## surface reaction SiF2_ads → SiF_ads + F_ads on Mo(110) with 10.7 × 10¹⁴ cm⁻² of preadsorbed O, slab area 1.12 × 10⁻¹⁴ cm² per cell
rev-vdW-DF2 results
remark: this method missed its lab check on clean surfaces' barriers; the layer has a lower arrangement that the search missed; the layer rearranges into a higher form than its reference, and a lower one may exist
reverse reaction barrier with respect to separately adsorbed products: 1.09 eV
change in transition-state energy from the clean surface, with both energies relative to the gas: 1.12 eV